Formula & System & Functional & Remark & Result \\
\hline
bilayer WSSe with the Se–Se interface (S–W–Se/Se–W–S) and AbA BcB stacking & at +4% biaxial strain, sites lettered from the bottom, anions in capitals & LDA & not checked against measurements & VB edge position relative to E$_{vac}$ on the upper side -5.639 eV; conduction band edge E$_c$ relative to the vacuum level on the upper side -4.887 eV \\
a parallel bilayer of GaSe-type AlSe on SnS2 in AbC BccB stacking & sites lettered from the bottom, anions in capitals, strained to a common lattice & r²SCAN+rVV10 & not checked against measurements & valence band edge E$_v$ relative to the upper vacuum level (at fractional position 0.31 along the line from Γ to K) -6.062 eV; fraction of the VBM state localized on layer 1 from the bottom 7 %; fraction of the VBM state localized on layer 2 from the bottom 93 %; conduction band minimum at M relative to the top vacuum level -5.171 eV; wavefunction weight on layer 1 from the bottom at the conduction band edge E$_c$ 99 %; wavefunction weight on layer 2 from the bottom at the conduction band edge E$_c$ 1 % \\
SnSSe (S/Sn/Se, bottom to top) atop monolayer HfSe$_2$, AbC BaC stacking & sites lettered from the bottom, anions in capitals, strained to a common lattice & rev-vdW-DF2 & not checked against measurements & VB edge position relative to E$_{vac}$ on the upper side -5.525 eV; conduction band edge E$_c$ relative to the vacuum level on the upper side -5.316 eV \\
BP/MoSSe bilayer with BP on top and MoSSe ordered Se-Mo-S from the bottom, in AbA Ba stacking & sites lettered from the bottom, anions in capitals, strained to a common lattice & rev-vdW-DF2 & not checked against measurements & VB edge position relative to E$_{vac}$ on the upper side -5.338 eV; conduction band edge E$_c$ relative to the vacuum level on the upper side -4.395 eV \\
parallel-stacked bilayer WSi$_2$N$_4$ (AbBcBbA BcCaCcB) & under a vertical pressure of 2 GPa, sites lettered from the bottom, anions in capitals & rev-vdW-DF2 & not checked against measurements & VB edge position relative to E$_{vac}$ on the upper side -5.090 eV; conduction band edge E$_c$ relative to the vacuum level on the upper side -3.259 eV \\
PtSSe (Se/Pt/S, bottom to top) atop monolayer PtS$_2$, AbC BaC stacking & sites lettered from the bottom, anions in capitals, strained to a common lattice & rev-vdW-DF2 & not checked against measurements & VB edge position relative to E$_{vac}$ on the upper side -6.389 eV; conduction band edge E$_c$ relative to the vacuum level on the upper side -5.495 eV \\
4L GaSe (stacking sequence AbbA CaaC BccB CbbC, from the bottom) & sites lettered from the bottom, anions in capitals & rev-vdW-DF2 with spin-orbit coupling & not checked against measurements & valence band edge E$_v$ relative to the upper vacuum level (at fractional position 0.11 along the line from Γ to K) -5.391 eV; fraction of the VBM state localized on layer 1 from the bottom 18 %; fraction of the VBM state localized on layer 2 from the bottom 38 %; fraction of the VBM state localized on layer 3 from the bottom 32 %; fraction of the VBM state localized on layer 4 from the bottom 12 %; E$_{CBM}$(Γ) − E$_{vac}$ (top side) -4.379 eV \\
one-layer AgSbP$_2$Se$_6$ sheet adopting the CuInP$_2$S$_6$ structure & relaxed from a polar start, dipole pointing down & r²SCAN & not checked against measurements; it has no polar well & VB edge position relative to E$_{vac}$ on the upper side -5.644 eV; conduction band edge E$_c$ relative to the vacuum level on the upper side -4.018 eV \\
an antiparallel bilayer of MgBr2 on GaSe in AbbA BaC stacking & sites lettered from the bottom, anions in capitals, strained to a common lattice & LDA & not checked against measurements & VB edge position relative to E$_{vac}$ on the upper side -5.825 eV; conduction band edge E$_c$ relative to the vacuum level on the upper side -3.818 eV \\
a bilayer of HfSSe (S-Hf-Se from the bottom) on GaSe in AbbA CbA stacking & sites lettered from the bottom, anions in capitals, strained to a common lattice & LDA & not checked against measurements & VB edge position relative to E$_{vac}$ on the upper side -5.970 eV; conduction band edge E$_c$ relative to the vacuum level on the upper side -5.332 eV \\
HfSSe (Se/Hf/S, bottom to top) atop monolayer ZrS$_2$, AbC AcB stacking & sites lettered from the bottom, anions in capitals, strained to a common lattice & rev-vdW-DF2 & not checked against measurements & VB edge position relative to E$_{vac}$ on the upper side -5.882 eV; conduction band edge E$_c$ relative to the vacuum level on the upper side -5.380 eV \\
an α-In2Se3-type monolayer of AlInSeTe2 (Te-Al-Se-In-Te from the bottom) & the polar form is the one with its fourfold metal below, in the reversed form with its fourfold metal above, on the polar form's lattice & LDA & not checked against measurements & VB edge position relative to E$_{vac}$ on the upper side -4.869 eV; conduction band edge E$_c$ relative to the vacuum level on the upper side -3.725 eV \\